We ran rev-vdW-DF2//r2SCAN+rVV10 on GaCl₃ on the Si(100)-(2×1):H surface, one H on every dimer atom (coverage 0.85 per nm², reacted: 1 of its Cl on 1 Si, its Ga on 1 Si, inserted into a surface bond, and in the surface 1 Si-Si bond opened) (remark: not checked against measurements; counts from the monomer, though the vapour can be largely dimers; other products may be lower) and found that its reactive adsorption energy E_ads vs. gas-phase adsorbate (more negative = stronger binding) is -0.75 eV.